{"compound": "non-crystalline SiC hydrogenated to 42 at.% H (cell formula Si40C44H60)", "system": "reaction Si-H + HBr → Si-Br + H2 of one molecule with one Si-H bond, one representative 1.49 Å bond, attacked Si coordinated by 2 H and 2 C, leaving H by 1 Si", "method": "rev-vdW-DF2 on r2SCAN+rVV10 geometries", "remark": "not checked against measurements; the glass is a bond-switching model", "ΔE(free molecule + empty glass → pre-reaction complex) [eV]": 0.43}
{"compound": "m-HfO2", "system": "Si incorporated on the Hf sublattice complexed with Ti incorporated on the Hf sublattice (Si_Hf–Ti_Hf), q = +1, S = 1/2, approximately C1 symmetry", "method": "DD-PBE0 on HSE06 geometries", "remark": "a lower, rearranged state exists", "spin population summed over all Hf atoms [electrons]": -0.02, "spin population summed over all O atoms [electrons]": 1.03, "spin population summed over all Si atoms [electrons]": -0.01, "spin population summed over all Ti atoms [electrons]": 0.00}
{"compound": "P diffusion into the Co/Si-terminated CoSi2(110) surface", "system": "1.2 P atoms per nm², from the lowest-energy adsorption site to the lowest-energy subsurface site at depth ≤ 2.15 Å", "method": "BEEF-vdW on rescaled rev-vdW-DF2 geometries", "remark": "not checked against measurements; the saddle leads to a state with a displaced host atom", "overall activation energy (no ZPE) [eV]": 3.33}
{"compound": "breaking of the Si-O bond in a cluster model of SiO2, Si(OSiH3)2F-OSiH3, on reaction with H2SO4 in the aqueous phase", "system": "3 additional explicit water molecules, 1 M preassociated etchant, associative pathway", "method": "r2SCAN-D4/SMD//B3LYP-D4", "remark": "this method missed its lab check", "ΔG(separated reactants → Si-O cleavage TS3) at 25 °C [kJ mol⁻¹]": 74.7}